Computed values

the NiB (001) surface (Cmcm) (t_film = 7.5 Å) was studied in DFT-PBEsol, where its density of electronic states g(E) within roughly 0.2 eV on either side of the Fermi level equals 0.360 states/eV per atom.

Within DFT-PBE, zinc-blende CdS (F-43m) is found to have a calculated band gap Eg of 1.04 eV. In experiments on CdS (F-43m), the band gap is 2.5 eV (cubic, 298 K).

Cu replacing Ni in rock-salt NiO (25% Cu doping) was studied in DFT-PBE (remark: not the ground state), where its cell length a equals 4.223 angstrom, its mean dopant-site bond length (CN = 6) equals 2.111 angstrom and its ΔV/V (per-atom volumes) equals 0.691 %.

Within PBE+D3(BJ), the fcc Ca (110) surface (Fm-3m) (t_film = 9.8 Å) is found to have a WF of 2.84 eV. Experimentally, Ca (Fm-3m) has a work function of 2.96 eV (photoelectric effect).

Ca replacing Li (next to 4 Bi and 4 Li) in cubic Li3Bi (Fm-3m) (1 of 24 replaced) was studied in DFT-PBEsol (remark: doubtful), where its substitution energy E_sub equals 0.69 eV.

Within DFT-PBEsol, a (100) film of TaAs (thickness ~9 Å, Ge replacing the outermost As atoms) is found to have a density of electronic states g(E) within roughly 0.2 eV on either side of the Fermi level of 0.638 states/eV per atom.

As replacing Se (site 1 of 4) in NbWMo2Se8 (Pmm2) (1 of 16 replaced) was studied in r2SCAN+D3(BJ), where its substitution energy E_sub equals 1.70 eV.

Within SCAN, a neutral Hf antisite on the Ti site (site 2 of 2) in ordered Hf0.25Ti0.75O2 (Immm) (36-atom supercell, referenced to the pure elements) (remark: doubtful: it includes the strain energy of another functional's geometry) is found to have an energy of formation of -1.44 eV.

K4AgAuBi2 (C2/m) was studied in DFT-PBE, where its volume equals 36.7 Å3/atom.

MnVFe2Co2Si2 (P-4m2) was studied in PET-OMat-S (machine-learned potential), where its enthalpy of mixing ΔH_mix from the F-43m end members VFeCoSi and MnFeCoSi equals -5.965 meV per atom.

Within HSEsol, the Si-XII (10-11) surface (slab thickness 19.6 Å, H-passivated) is found to have a calculated direct band gap of 0.865 eV. Measurements on bulk Si (Fd-3m) find a smallest direct gap of 3.5 eV (298 K, at zone centre).

Within DFT (LDA), the zinc-blende BAs (110) surface (t_film = 15.3 Å) (remark: doubtful: it includes the strain energy of another functional's geometry) is found to have a surface energy σ of 1.83 J/m2.